First-principles data

| compound | space group | case | functional | result |
|---|---|---|---|---|
| tetragonal magnesium cadmium beryllium telluride MgCd2BeTe4 | I-4 | - | r²SCAN+rVV10 | bulk modulus B 45 GPa |
| monoclinic barium gold iodide Ba2AuI3(100) surface | P21/m | - | r²SCAN+rVV10 | ionisation energy 5.20 eV |
| MnFe6Co4Al | P4/nmm | (102) surface | DFT-r2SCAN | workfunction 4.09 eV |
| rhombohedral scandium nickel boride Sc3Ni7B2(11-26) surface | R-3m | no spin | DFT-r2SCAN | surface energy σ 2.10 J m⁻² |
| hexagonal Cu3Ge4Ni9P2(10-11) surface | P-62m | no spin | DFT-r2SCAN | workfunction 4.71 eV |
| monoclinic radium lead sulfide RaPbS2(010) surface | P21/c | - | DFT-r2SCAN | ionisation energy 4.22 eV |
| orthorhombic yttrium gallium oxide Y3GaO6 | Cmc21 | - | DFT-r2SCAN | formation enthalpy -3.45 eV atom⁻¹ |
| Cs2LiLuCl6 | Fm-3m | - | DFT-r2SCAN | cell volume per atom 28.2 Å³ per atom |